Simulation summary

Ti2N (P4_2/mnm, no. 136), vacancy-assisted gallium migration, replacing titanium, with a titanium-site vacancy as its partner by RPBE on r²SCAN geometries (remark: the same calculation in r2SCAN missed its lab check) → activation energy of diffusion at a fixed vacancy concentration 1.76 eV
TiSi (Pnma, no. 62), vacancy-assisted cobalt migration, on the Ti site, paired with a V_Ti, axes b < c < a by PBEsol on r²SCAN geometries (remark: the same calculation in r2SCAN missed its lab check) → activation energy of diffusion at a fixed vacancy concentration 2.81 eV
MoP (P-6m2, no. 187), vacancy-assisted hafnium migration, replacing molybdenum, with a molybdenum-site vacancy as its partner by optB86b-vdW on r²SCAN geometries (remark: the same calculation in r2SCAN missed its lab check; a structure wasn't relaxed in its final electronic state; a saddle isn't fully relaxed) → activation energy of diffusion at a fixed vacancy concentration 3.95 eV
RhAl (Pm-3m, no. 221), vacancy-assisted indium migration, replacing aluminum, with an aluminum-site vacancy as its partner by RPBE on r²SCAN geometries (remark: the same calculation in r2SCAN missed its lab check) → activation energy of diffusion at a fixed vacancy concentration 1.77 eV
NiAl (Pm-3m, no. 221), vacancy-assisted zirconium migration, initial configuration Zr on Ni site plus V(Ni), ground-state pair has Zr shifted to the Al site by DFT (r2SCAN) (remark: this method missed its lab check; an upper bound) → activation energy of diffusion at a fixed vacancy concentration 2.32 eV
Mo2C (Pbcn, no. 60), vacancy-assisted bismuth migration, on the Mo site, paired with a V_Mo, axes a < c < b by optB86b-vdW on r²SCAN geometries (remark: the same calculation in r2SCAN missed its lab check) → activation energy of diffusion at a fixed vacancy concentration 1.99 eV
TiSi2 (Cmcm), Au migration by the vacancy mechanism, on Si's site, paired with a vacancy of Si, axes a < c < b by optB86b-vdW on r²SCAN geometries (remark: the same calculation in r2SCAN missed its lab check) → activation energy of diffusion at a fixed vacancy concentration 1.07 eV
MoSi2 (I4/mmm, no. 139), vacancy-assisted niobium migration, replacing molybdenum, with a molybdenum-site vacancy as its partner by optB86b-vdW on r²SCAN geometries (remark: the same calculation in r2SCAN missed its lab check; may not be converged with the cell's size; a structure wasn't relaxed in its final electronic state; an upper bound) → activation energy of diffusion at a fixed vacancy concentration 5.91 eV